First-principles data

At the r2SCAN level, Ba₂Rh₅Si₄ [Fmmm, No. 69] shows an atomic volume of 19 Å³ per atom.